Calculated properties

According to r2SCAN+D3(BJ)-ATM, YLuO3 in C2/m, monoclinic has a ⟨ε_∞⟩ of 4.166 and a directionally averaged long-wavelength refractive index of 2.041.

At the SCAN level, an ordered ZnSe0.8Te0.2(11-20) slab in R3m, rhombohedral (6.0 Å slab) shows a calculated E_gap of 2.08 eV.

At the GGA-PBEsol level, ordered Sn0.2Ge0.4Si0.4 in Cm, monoclinic shows a N(E) within ~0.4 eV of E_F of 0.110 states/eV per atom.

At the SevenNet-0 (machine-learned potential) level, an α-quartz-type BeF2(0001) slab (5.2 Å slab) shows a surface energy γ of 0.81 J/m².